First-principles data

According to r²SCAN, Au$_4$Ba$_2$BiCa$_2$Sb$_3$ [Cm] has an E$_{mix}$ (ref. BaCaAu$_2$Sb$_2$ and BaCaAu$_2$Bi$_2$, both P$\bar{3}$m1) of 1.826 meV/atom.